1. Se1 Ta2 (P4/nmm), germanium dopant on a tantalum site (13-fold site), 25% Ge-doped: r2SCAN meta-GGA N(E) within ~0.4 eV of E_F 0.476 states/eV per atom
2. Au2 Ca1 Cu1 In3 Y2 (Amm2): HISS N(E) within ~0.2 eV of E_F 0.308 states/eV per atom